Calculated properties

Formula, Symmetry, Case, Functional, Remark, Result
Ta4Nb4CoRu, No. 65, -, DFT-PBEsol, doubtful: it relaxed to a cell whose proportions differ from the given one's by over 8%, mixing enthalpy with respect to I4/mmm Ta2Nb2Ru and I4/mmm Ta2Nb2Co 14.38 meV per atom; Poisson's ratio (Hill) 0.364; polycrystalline longitudinal sound velocity 4.869 km/s; v_t (polycrystal) 2.251 km/s; Debye temperature Θ_D from the average sound velocity 297.4 K
WNi4, I4/mmm, on the lattice of WRh4, DFT-PBEsol, -, softest optical mode frequency at q = 0 (negative if unstable) 61.51 cm^-1